{"formula": "amorphous In-Zn mixed oxide with a molar In-to-Zn ratio of 5:1", "case": "In atom (bonded to 5 O; 2.80 Å from the defect) at interstitial H (charge -1; as a hydroxyl; nearest metals Zn at 2.5 Å, Zn at 2.6 Å, In at 2.7 Å, In at 2.7 Å and In at 2.8 Å)", "xc": "r²SCAN", "remark": "not checked against measurements; a learned potential made the glass; it may ionize in a larger cell; metals trap two of the electrons, and in HSE06 such forms are almost never as stable as charge +1; without the cell's charged background, about 0.2 eV higher per unit of positive charge; with the core hole its sign may differ", "initial-state In 1s binding-energy shift (relative to its element's mean in the defect-free film) [eV]": 0.05, "initial-state In 1s binding-energy shift (relative to the same atom without the defect) [eV]": 0.21}